CdSi2O5 [Pbam] was studied in DFT-r2SCAN, where its bulk modulus equals 222 GPa.
Within DFT-r2SCAN, ZrCu7Al5 intermetallic [Imm2] is found to have a bulk modulus of 141 GPa.
AgGaTeSe [Cc] was studied in r²SCAN+rVV10, where its bulk modulus equals 55 GPa.
Co7Ni intermetallic [Fm-3m] was studied in DFT-r2SCAN, where its bulk modulus equals 211 GPa.